Simulation summary

crystal & case & method & remark & result \\
\hline
Na + Ba system (two neutral atoms in free space) & lowest state found, V(r)/(Z_1Z_2e²/4πε_0r) & scalar-relativistic r²SCAN & not checked against measurements & screening function at an interatomic distance of 3 Å 5.22e-05; screening function at an interatomic distance of 3.25 Å -6.46e-05; screening function at an interatomic distance of 3.5 Å -0.000141 \\
Ag + Re system (two neutral atoms in free space) & lowest state found, V(r)/(Z_1Z_2e²/4πε_0r) & scalar-relativistic r²SCAN & not checked against measurements; lacks spin-orbit coupling, which matters here & screening function at an interatomic distance of 1.8 Å 0.000249; screening function at an interatomic distance of 2 Å 7.56e-05; screening function at an interatomic distance of 2.2 Å -1e-05; screening function at an interatomic distance of 2.4 Å -4.9e-05 \\
Ti + La system (two neutral atoms in free space) & lowest state found, V(r)/(Z_1Z_2e²/4πε_0r) & scalar-relativistic r²SCAN & not checked against measurements & screening function at an interatomic distance of 0.7 Å 0.0240; screening function at an interatomic distance of 0.8 Å 0.0172; screening function at an interatomic distance of 0.9 Å 0.0125 \\
H + He system (two neutral atoms in free space) & lowest state found, V(r)/(Z_1Z_2e²/4πε_0r) & scalar-relativistic r²SCAN & not checked against measurements & screening function at an interatomic distance of 0.25 Å 0.340; screening function at an interatomic distance of 0.3 Å 0.280; screening function at an interatomic distance of 0.35 Å 0.235; screening function at an interatomic distance of 0.4 Å 0.201; screening function at an interatomic distance of 0.45 Å 0.176; screening function at an interatomic distance of 0.5 Å 0.156 \\
As + Mo system (two neutral atoms in free space) & lowest state found, V(r)/(Z_1Z_2e²/4πε_0r) & scalar-relativistic r²SCAN & not checked against measurements & screening function at an interatomic distance of 0.3 Å 0.131; screening function at an interatomic distance of 0.35 Å 0.103; screening function at an interatomic distance of 0.4 Å 0.0815; screening function at an interatomic distance of 0.45 Å 0.0662; screening function at an interatomic distance of 0.5 Å 0.0539; screening function at an interatomic distance of 0.6 Å 0.0341 \\
an isolated pair of neutral N and Mn atoms & lowest electronic state found, the interaction energy over the bare nuclei's repulsion & scalar-relativistic r²SCAN & not checked against measurements & screening function at an interatomic distance of 0.9 Å 0.0107; screening function at an interatomic distance of 1 Å 0.00610; screening function at an interatomic distance of 1.1 Å 0.00303; screening function at an interatomic distance of 1.2 Å 0.000977; screening function at an interatomic distance of 1.3 Å -0.000306; screening function at an interatomic distance of 1.4 Å -0.00109 \\
an isolated pair of neutral Tc and Ag atoms & lowest electronic state found, the interaction energy over the bare nuclei's repulsion & scalar-relativistic r²SCAN & not checked against measurements & screening function at an interatomic distance of 0.35 Å 0.0974; screening function at an interatomic distance of 0.4 Å 0.0763; screening function at an interatomic distance of 0.45 Å 0.0610; screening function at an interatomic distance of 0.5 Å 0.0499; screening function at an interatomic distance of 0.6 Å 0.0343; screening function at an interatomic distance of 0.7 Å 0.0234 \\
Sc + Rb system (two neutral atoms in free space) & lowest state found, V(r)/(Z_1Z_2e²/4πε_0r) & scalar-relativistic r²SCAN & not checked against measurements & screening function at an interatomic distance of 1.2 Å 0.00686; screening function at an interatomic distance of 1.3 Å 0.00518; screening function at an interatomic distance of 1.4 Å 0.00390; screening function at an interatomic distance of 1.5 Å 0.00294; screening function at an interatomic distance of 1.6 Å 0.00221; screening function at an interatomic distance of 1.8 Å 0.00123 \\